At the DFT (r2SCAN) level, Sr<sub>2</sub>RuN<sub>2</sub> [No. 139] shows a compression modulus of 73 GPa.